{"compound": "Na5HCl3F", "space_group": "Cm", "method": "r2SCAN", "average bond length from F to its 6 closest atoms [Å]": 2.463, "average bond length from Cl to its 6 closest atoms [Å]": 2.743}
{"compound": "Na5HClF3", "space_group": "No. 8", "method": "r2SCAN", "average bond length from F to its 6 closest atoms [Å]": 2.376, "average bond length from Cl to its 6 closest atoms [Å]": 2.661}